Simulation summary

* GeSe₂O₆ (P2₁/c): r²SCAN mean Bader basin volume (Ge) 6.0 Å³, mean Bader basin volume (Se) 15.5 Å³, mean Bader basin volume (O) 14.9 Å³
* Os₂Ac₅O₁₂ (C2/m): r²SCAN mean Bader basin volume (Ac) 22.4 Å³, mean Bader basin volume (Os) 11.4 Å³, mean Bader basin volume (O) 14.8 Å³
* Au₄PdBa₈ (R3̄m): r²SCAN mean Bader basin volume (Ba) 43.9 Å³, mean Bader basin volume (Pd) 45.7 Å³, mean Bader basin volume (Au) 46.5 Å³
* LiNbO3-type ScFeO₃ (R3c): r2SCAN+U mean Bader basin volume (Fe) 7.8 Å³, mean Bader basin volume (Sc) 8.4 Å³, mean Bader basin volume (O) 12.7 Å³
* Cr₂OSe (P2₁/m): r²SCAN mean Bader basin volume (Cr) 11.9 Å³, mean Bader basin volume (O) 12.0 Å³, mean Bader basin volume (Se) 25.5 Å³
* Tl₂AgC₂O₆ (C2/m): r²SCAN mean Bader basin volume (Tl) 28.5 Å³, mean Bader basin volume (Ag) 18.5 Å³, mean Bader basin volume (C) 3.2 Å³, mean Bader basin volume (O) 14.8 Å³
* RhScO₃ (P2₁/c): r²SCAN mean Bader basin volume (Sc) 8.4 Å³, mean Bader basin volume (Rh) 11.9 Å³, mean Bader basin volume (O) 10.7 Å³
* Ca2Ni2Zn3 (C2/m): r²SCAN mean Bader basin volume (Ca) 14.6 Å³, mean Bader basin volume (Ni) 19.1 Å³, mean Bader basin volume (Zn) 19.4 Å³
* VWPd6 (P-6m2): r²SCAN mean Bader basin volume (V) 10.0 Å³, mean Bader basin volume (W) 14.0 Å³, mean Bader basin volume (Pd) 15.6 Å³
* LaIrPF (P4/nmm): r²SCAN mean Bader basin volume (La) 19.5 Å³, mean Bader basin volume (Ir) 17.5 Å³, mean Bader basin volume (P) 18.0 Å³, mean Bader basin volume (F) 12.9 Å³
* BiCdSrBaSb (Cmc2₁): r2SCAN+rVV10 mean Bader basin volume (Ba) 29.7 Å³, mean Bader basin volume (Sr) 23.6 Å³, mean Bader basin volume (Cd) 26.6 Å³, mean Bader basin volume (Bi) 50.0 Å³, mean Bader basin volume (Sb) 53.7 Å³
* Sn₂CoHf₆ (P6̄2m): r²SCAN mean Bader basin volume (Hf) 17.9 Å³, mean Bader basin volume (Co) 20.6 Å³, mean Bader basin volume (Sn) 28.4 Å³